First-principles data

* zircon-type HfSiO<sub>4</sub>, iron at the hafnium position, charge +1, spin 7/2, about C1 symmetry, nucleus: Hf with 8 O at 2.06 to 2.30 Å, 3.84 Å from the atom with the most spin: DD-PBE0 on HSE06 geometries Voronoi spin population of the atom -0.011 electrons
* wurtzite AlN, defect pair of carbon at the nitrogen position and scandium at the aluminum position, charge 0, spin 1/2, about C3v symmetry, nucleus: C with 3 Al at 1.94 to 1.95 Å and 1 Sc at 2.12 Å, part of the defect and with the most spin: r2SCAN on HSE06 geometries Voronoi spin population of the atom 0.671 electrons